DFT results

Crystal; Space group; System; Method; Remark; Result
Mo2S3Se; P21/m; under biaxial strain of -1.2% in the (001) plane; GFN1-xTB (tight binding); doubtful: it relaxed to a cell whose proportions differ from the given one's by over 8%; "E(ε) − E(0) 3.013 meV/atom; mean in-plane normal stress in the tension-positive convention -2.218 GPa"
Li2TaNbO6; R-3; +3% uniaxial strain along [11-20], other dimensions held; MACE-MPA-0 (machine-learned potential); -; "E(ε) − E(0) 7.945 meV/atom; tension-positive uniaxial stress 7.538 GPa"
CuGaSTe; I212121; under biaxial strain of -2.4% in the (010) plane; PET-OMAD-S (machine-learned potential); -; "E(ε) − E(0) 6.002 meV/atom; mean in-plane normal stress in the tension-positive convention -1.804 GPa"
Zn2AsBr; R3m; +0.75% shear strain between [0001] and [1-100]; DFT-r2SCAN; -; "E(ε) − E(0) 0.025 meV/atom; stress in shear 0.041 GPa"
AlB3As4; P-43m; -4.5% biaxial strain in the (001) plane; rSCAN; doubtful: it includes the strain energy of another functional's geometry; E(ε) − E(0) 57.47 meV/atom
1T-HfSe2; -; (0001)-plane biaxial strain: +3%, cell clamped out of plane; DFT (LDA); -; "E(ε) − E(0) 19.60 meV/atom; mean in-plane normal stress in the tension-positive convention 4.238 GPa"
Al3GaN4; Pm-3m; under biaxial strain of +0.75% in the (001) plane; DFT-PBEsol; -; "E(ε) − E(0) 1.276 meV/atom; mean in-plane normal stress in the tension-positive convention 3.249 GPa"
defect pyrochlore CsW2O6; -; (001)-plane biaxial strain: +2%, cell clamped out of plane; DFT-PBEsol; -; "E(ε) − E(0) 10.87 meV/atom; mean in-plane normal stress in the tension-positive convention 5.753 GPa"